DFT results

At the PBEsol ΔSCF on r²SCAN+rVV10 geometries level, an N atom (in C8H25HfN4; bonded to H, 2 C and Hf) of reacted Hf(NMe2)4 (split into C6H18HfN3 (on O) and C2H7N (with H from the slab, with no bond to the surface)) on GaN(101̄0) with 1 ML of OH on Ga and 1 ML of H on N (1 ML = one per top-layer atom of that element) (surface coverage 1.01 nm⁻²) (remark: not checked against measurements; other products may be lower) shows a N 1s XPS chemical shift vs. N bonded to 2 C and one Hf in gaseous tetrakis(dimethylamido)hafnium of 1.32 eV.
According to PBEsol ΔSCF on r²SCAN+rVV10 geometries, an N atom (bonded to N and C, and to Zr of the surface) of intact adsorbed benzotriazole on bare (1̄11) surface of monoclinic ZrO₂ (surface coverage 0.75 nm⁻²) (remark: not checked against measurements; less sure, as electrons probably drifted into a level that the hole pulls down) has a core-level N 1s binding-energy shift (relative to N bonded to N and C in gaseous benzotriazole) of 0.61 eV.